First-principles data

Within derived from diffusion Monte Carlo on cohesion (with LDA's fixed nodes) and from the RPA on formation and cohesion (on r2SCAN's orbitals), AlSiCN (space group P3m1) is found to have a RPA underestimation of the cohesive energy of 0.27 eV/atom.
zinc blende BeSe was studied in derived from diffusion Monte Carlo on cohesion (with LDA's fixed nodes) and from the RPA on formation and cohesion (on r2SCAN's orbitals), where its RPA underestimation of the cohesive energy equals 0.16 eV/atom.
Within derived from diffusion Monte Carlo on cohesion (with LDA's fixed nodes) and from the RPA on formation and cohesion (on r2SCAN's orbitals), hexagonal BaSi4O9 (space group P-6c2) is found to have a RPA underestimation of the cohesive energy of 0.23 eV/atom.